Simulation summary

| Formula | Symmetry | Method | Result |
|---|---|---|---|
| Br2Cl2Pu | No. 65 | HSE06 hybrid DFT | calculated smallest direct gap 2.34 eV |
| quadruple perovskite SrCu3Fe4O12 | Im-3 | r²SCAN+U | main component Vzz of the EFG tensor at Sr 0.79 ×10²¹ V/m²; (Vxx − Vyy)/Vzz at the Sr site 0.05; size of the Sr NMR quadrupolar coupling CQ 5.82 MHz; max. NQR freq. (Sr) 0.969 MHz; main component Vzz of the EFG tensor at Cu -14.0 ×10²¹ V/m²; (Vxx − Vyy)/Vzz at the Cu site 0.16 |